First-principles data

PET-OMat-S (machine-learned potential) predicts that Al₄P₃N [Pm3̄m] (remark: doubtful: the cell and its end members may not have kept one structure) has an energy of mixing from AlN and AlP in the Fm-3m structure of 375.6 meV/atom.
r2SCAN meta-GGA gives Al₄PN₃ [Pm3̄m] (remark: doubtful: the cell and its end members may not have kept one structure) an energy of mixing from AlN and AlP in the Fm-3m structure of 586.6 meV/atom.
DFT-LDA gives Al₂PN [P4/mmm] (remark: doubtful: the cell and its end members may not have kept one structure) an energy of mixing from AlN and AlP in the Fm-3m structure of 630.1 meV/atom.